PET-MAD corrected by r²SCAN, by classical dynamics predicts that AgSbO3 (C2/m) (remark: an upper limit) has a log₁₀ D*_Ag (600 K, perfect crystal, value or upper limit) of -8.02 log₁₀ of cm²/s and a log σ_ion (or upper bound) for Ag in the ideal lattice from DFT-corrected MLIP MD at T = 600 K of -3.33 S/cm.

PET-OMat corrected by r²SCAN, by classical dynamics predicts that AgNb2Se4 (Cmce) (element: Ag, temperature: 600, vacancies: 0) has a log₁₀ D*_Ag (600 K, perfect crystal, value or upper limit) of -4.63 log₁₀ of cm²/s and an activation energy for Ag diffusion in the perfect crystal from MD with a DFT-corrected potential of 0.16 eV.